Simulation summary

* SnBaO₂ (#14): SevenNet-l3i5 (machine-learned potential) (remark: without LO-TO splitting) highest optical phonon frequency at Γ 486 cm^-1
* rhombohedral Bi2Se3 (R-3m), sheet, 1 layer: LDA cleaving energy 0.3 J/m^2
* Sc4MgZnO8 (F-43m): MACE-MPA-0 (machine-learned potential) bulk elastic modulus 149 GPa
* VWS₄ (#187), substitutional Br on the S site (next to 3 V), 25% Br doping: r²SCAN+rVV10 (remark: doubtful) density of electronic states g(E) within roughly 0.4 eV on either side of the Fermi level 0.090 states/eV per atom
* bismuth selenochloride (#62), (010) facet, 4.2 Å thick film: LDA CBM depth below vacuum 3.9 eV
* Pt2Si3 (P63/mmc), neutral Pt vacancy, 30-atom cell, Si-rich: PET-MAD-S 1.6 (machine-learned potential) formation energy 1.3 eV
* CoSO (P3m1), sheet, 1 layer: PBE+D3(BJ) density of electronic states g(E) within roughly 0.2 eV on either side of the Fermi level 0.741 states/eV per atom, spin polarization around the Fermi energy -64.87 %, maximum site-projected spin moment 0.620 Bohr magnetons
* Hf₂S₂SeTe (#156), neutral Li interstitial, 24-atom cell, chemical potentials of the pure elements: r²SCAN (remark: doubtful: it includes the strain energy of another functional's geometry) formation energy -1.3 eV
* lithium aluminum disulfide (#156): r²SCAN calculated bandgap energy 2.1 eV
* HZO (#11): GGA-PBE calculated bandgap energy 4.3 eV
* Nb₂Ta₂CN₃ (#156), (112̄0) facet, 4.5 Å thick film: r²SCAN density of electronic states g(E) within roughly 0.2 eV on either side of the Fermi level 0.781 states/eV per atom
* chalcopyrite cadmium germanium arsenide, (110) facet, 8.4 Å thick film: GGA-PBEsol CBM depth below vacuum 4.4 eV
* ZnMgO₂ (#156), (112̄0) facet, 8.2 Å thick film: GGA-PBE VBM depth below vacuum 5.8 eV
* Mo₃TaTi₂ (#65): EAM (force field) bulk elastic modulus 187 GPa
* CrMnB8 (C2/m): GGA-PBE density of electronic states g(E) within roughly 0.2 eV on either side of the Fermi level 0.162 states/eV per atom
* SnMo₃S₈ (#187), neutral missing S atom (site 1 of 4), 36-site supercell: GFN1-xTB (tight binding) (remark: doubtful: it relaxed to a cell whose proportions differ from the given one's by over 8%) density of electronic states g(E) within roughly 0.4 eV on either side of the Fermi level 0.097 states/eV per atom
* CdBe₃S₂Te₂ (#160): MACE-MPA-0 (machine-learned potential) enthalpy of formation -0.5 eV/atom
* TiSiC₂ (#156), neutral antisite C on the Si sublattice (site 2 of 4), 48-site supercell: LDA calculated ε(lowest unoccupied) − ε(highest occupied) 0.198 eV
* rutile germanium dioxide (#136), (100) facet, 8.9 Å thick film: LDA (remark: doubtful: it includes the strain energy of another functional's geometry) surface energy σ 1.3 J/m^2
* E-phase NiTiSi, (100) facet, 9.1 Å thick film: LDA (remark: doubtful: it includes the strain energy of another functional's geometry) surface energy σ 3.1 J/m^2
* SrBa₃ (#225), (110) facet, 6.8 Å thick film: PBE+D3(BJ) (remark: doubtful: it includes the strain energy of another functional's geometry) surface energy σ 0.4 J/m^2
* TiZrHf₂N₄ (#12): PET-OMat-S (machine-learned potential) enthalpy of formation -1.8 eV/atom
* C40 vanadium disilicide, (0001) facet, 10.6 Å thick film: GGA-PBEsol mean nearest-neighbour distance 2.467 Å, height difference between the highest and lowest nuclei in the film 8.537 Å, closest atom–atom distance 2.424 Å
* β-PbLi, (110) facet, 5.0 Å thick film: GGA-PBE work function Φ 3.5 eV